the ring-opening step cyclo[C(CH2C)CHCHCHCH]* -> CHCHCHCHCCH2C* on the Ir(100) surface was studied in r2SCAN+rVV10//rev-vdW-DF2 (remark: the same calculation in rev-vdW-DF2 missed its lab check), where its activation barrier from the adsorbed reactant equals 1.07 eV. the reaction SiCl4* → SiCl3* + Cl* on Si-terminated PtSi(011) (axes b < a < c) precovered with 5.1 Cl per nm² (supercell area of 1.58 nm²) was studied in RPBE//rev-vdW-DF2 (remark: the barrier may be too high, as the path starts above the reactants' lowest state; the layer rearranges into a higher form than its reference, and a lower one may exist; the reactant is unbound in this method, so this means little), where its activation barrier from the adsorbed reactant equals 3.13 eV. Within optB88-vdW//rev-vdW-DF2, the surface reaction CH3CH(CH3)OH_ads → CH3CH(CH2)OH_ads + H_ads on Ru(0001) with 2.9 × 10¹⁴ cm⁻² of preadsorbed PF3 (supercell area of 1.02 nm²) (remark: the same calculation in rev-vdW-DF2 missed its lab check on clean surfaces' barriers) is found to have an activation barrier from the adsorbed reactant of 0.70 eV and an energy of the transition state less that on the clean surface, both relative to the gas of -0.27 eV. the reaction TaF5* → TaF4* + F* on Al-terminated Al3Ta(110) precovered with 2.9 C2H5 per nm² (1.4 nm² cell) was studied in rev-vdW-DF2 (remark: this method missed its lab check on clean surfaces' barriers), where its activation barrier from the adsorbed reactant equals 0.07 eV, its reverse activation barrier from the separately adsorbed products equals 0.18 eV, its energy of the transition state relative to the gas-phase reactant equals -2.04 eV and its energy of the transition state less that on the clean surface, both relative to the gas equals 0.06 eV.